First-principles data

crystal, case, theory, remark, quadrupole coupling C_Q of ¹⁷O [MHz], field-gradient asymmetry η
low-density non-crystalline InGaZnO4 (mass density 5.24 g/cm³), "O atom (bonded to 2 In and 2 Zn; 3.97 Å from the defect) at an O vacancy (charge 0; the missing O was bonded to 1 Ga and 2 Zn; nearest metals Ga at 1.6 Å, Zn at 1.7 Å, Zn at 2.1 Å, Zn at 2.9 Å and Ga at 3.0 Å)", r²SCAN, such values missed their lab check; a learned potential made the glass; includes a lasting rearrangement of the glass, -1.15, 0.53